Computed values

We ran DFT (PBEsol) on BrCs2IK2O (I4mm) (remark: doubtful: two programs disagree under PBEsol) and found that its Poisson's ratio (Hill) is 0.304.
We ran WC on the magnesium vanadium oxide Mg4VO5 (I4/m) (remark: not the ground state) and found that its net magnetic moment μ is 0.30 Bohr magnetons per atom.
When the Sc-Ru-Ga-Al compound Sc3RuGa2Al3 (P-62m) is calculated with hybrid DFT (HSE06), the calculated band gap is 0.00 eV.
When SrCaAg2Ga2 (P-3m1) is calculated with MACE-MPA-0 (machine-learned potential), the cell volume per atom is 24.6 Å³/atom.
When BaCuAs2 (Cmcm) (-1.5% biaxial strain in the (001) plane) is calculated with HSE12, the DOS within ~0.2 eV of E_F is 0.213 states/eV per atom.
We ran DFT (PBEsol) on ordered In0.25Al0.75P (I4/mmm) and found that its cell volume per atom is 17.2 Å³/atom.
When the Cu-Zn-Al compound Cu5ZnAl2 (Cmmm) is calculated with HISS, the calculated band gap is 0.00 eV.
We ran DFT (PBEsol) on O8P2SrTi (C2/m) (keeping the SrHfP2O8 lattice) (remark: without LO-TO splitting) and found that its highest phonon wavenumber at q = 0 (without LO–TO splitting) is 1147 1/cm.